{"formula": "NaSnF₂Br", "sg": "#11", "case": "(010) surface plane, d_slab = 4.0 Å", "xc": "DFT-LDA", "remark": "doubtful: it includes the strain energy of another functional's geometry", "γ_surf [J/m^2]": 0.23}
{"formula": "Rh₄Pt₅Zn", "sg": "#123", "case": "(101) surface plane, d_slab = 8.1 Å", "xc": "r2SCAN meta-GGA", "remark": "doubtful: it includes the strain energy of another functional's geometry", "γ_surf [J/m^2]": 2.15}
{"formula": "Ca₂FeN₂", "sg": "#12", "case": "(001) surface plane, d_slab = 11.2 Å", "xc": "SevenNet-0 (machine-learned potential)", "remark": "not the ground state", "γ_surf [J/m^2]": 0.70}
{"formula": "LaZnSi", "sg": "#194", "case": "(112̄0) surface plane, d_slab = 6.3 Å", "xc": "HSE12s", "remark": "doubtful: it includes the strain energy of another functional's geometry", "γ_surf [J/m^2]": 1.33}
{"formula": "Mg6Si2N", "sg": "Fm-3m", "case": "(111) surface, 19.5 Å film", "xc": "PET-OMat-S (machine-learned potential)", "γ_surf [J/m^2]": 0.67}
{"formula": "TiAlN₂", "sg": "#166", "case": "(112̄0) surface plane, d_slab = 8.7 Å", "xc": "DFT (PBEsol)", "γ_surf [J/m^2]": 3.11}
{"formula": "InGaPSb", "sg": "#156", "case": "(112̄0) surface plane, d_slab = 6.3 Å", "xc": "r2SCAN meta-GGA", "remark": "doubtful: it includes the strain energy of another functional's geometry", "γ_surf [J/m^2]": 0.34}
{"formula": "BaSrSeTe", "sg": "#160", "case": "(112̄0) surface plane, d_slab = 7.0 Å", "xc": "WC", "remark": "doubtful: it includes the strain energy of another functional's geometry", "γ_surf [J/m^2]": 0.66}
{"formula": "La3GaSi", "sg": "P21/m", "case": "(010) surface, 9.7 Å film", "xc": "MS1", "remark": "doubtful: it includes the strain energy of another functional's geometry", "γ_surf [J/m^2]": 0.86}
{"formula": "Ti₂TaRu₃", "sg": "#65", "case": "(010) surface plane, d_slab = 13.0 Å", "xc": "WC", "remark": "doubtful: it includes the strain energy of another functional's geometry", "γ_surf [J/m^2]": 2.56}
{"formula": "ordered MoP₁.₅As₀.₅", "sg": "#8", "case": "(010) surface plane, d_slab = 6.3 Å", "xc": "r2SCAN meta-GGA", "γ_surf [J/m^2]": 2.29}
{"formula": "RuAsSe", "sg": "P21/c", "case": "(010) surface, 9.1 Å film", "xc": "r2SCAN meta-GGA", "γ_surf [J/m^2]": 1.19}
{"formula": "Ti4In2C", "sg": "I41/amd", "case": "(001) surface, 6.4 Å film", "xc": "DFT (PBEsol)", "γ_surf [J/m^2]": 1.25}
{"formula": "SnSi₄C", "sg": "#44", "case": "(100) surface plane, d_slab = 7.1 Å", "xc": "PET-MAD-S 1.6 (machine-learned potential)", "γ_surf [J/m^2]": 1.13}
{"formula": "Nb₄W₃Mo₄", "sg": "#12", "case": "(110) surface plane, d_slab = 4.4 Å", "xc": "r2SCAN meta-GGA", "γ_surf [J/m^2]": 2.98}
{"formula": "LaPtPdAl₂", "sg": "#129", "case": "(100) surface plane, d_slab = 8.7 Å", "xc": "r2SCAN+SOC", "γ_surf [J/m^2]": 1.33}